formula; case; theory; remark; ¹¹⁵In quadrupolar coupling constant C_Q [MHz]
amorphous InGaZnO4 of low density (4.75 g/cm³); "In atom (bonded to 5 O; 3.52 Å from the defect) at an O vacancy (charge 0; the missing O was bonded to 2 In and 1 Ga; nearest metals In at 1.5 Å, Ga at 1.9 Å, Zn at 3.0 Å, In at 3.1 Å and Ga at 3.4 Å)"; LAK on r2SCAN geometries; "such values missed their lab check, which had only other elements; a learned potential made the glass; includes a lasting rearrangement of the glass"; -256